{"compound": "the reaction CH3CH2CHC* → CH3CHCHC* + H* on Ir(211)", "method": "harmonic transition-state theory on optB88-vdW//rev-vdW-DF2", "remark": "the same calculation in rev-vdW-DF2 missed its lab check on barriers", "log₁₀ of the forward rate constant k_f (s⁻¹) at 200 °C": 6.9, "log₁₀ of the forward rate constant k_f (s⁻¹) at 300 °C": 7.9, "log₁₀ of the forward rate constant k_f (s⁻¹) at 400 °C": 8.7, "log10(k_rev/s⁻¹) at 300 °C, per site at unit coverages": 3.1}
{"compound": "the reaction MoF5* → MoF4* + F* on Si-terminated tetragonal MoSi2(112) precovered with 7.3 H per nm²", "system": "1.24 nm² cell", "method": "harmonic transition-state theory on RPBE//rev-vdW-DF2", "remark": "the surface itself rearranges; the layer rearranges into a higher form than its reference, and a lower one may exist; no saddle, as the path falls straight to the products; may be too fast, as any rise to the separated fragments isn't counted; further bonds break past the saddle", "log₁₀ of the forward rate constant k_f (s⁻¹) at 200 °C": 9.5, "log₁₀ of the forward rate constant k_f (s⁻¹) at 300 °C": 10.0, "log₁₀ of the forward rate constant k_f (s⁻¹) at 400 °C": 10.3}